Calculated properties

Formula	Space group	System	Theory	Result
Tl2Co(H2P2O7)2·2H2O	P-1	-	r2SCAN+U	NN H–O separation 0.98 Å; NN P–O separation 1.50 Å; NN Co–O separation 2.09 Å; NN Tl–O separation 2.79 Å
ordered Mg$_{0.5}$Hg$_{0.5}$O	C2/c	hole-type charge carriers	r2SCAN with spin–orbit coupling	S (300 K, doping 1e+18 cm⁻³) 627 uV/K; S (300 K, doping 1e+19 cm⁻³) 429 uV/K; S (300 K, doping 1e+20 cm⁻³) 235 uV/K; S (300 K, doping 1e+21 cm⁻³) 82 uV/K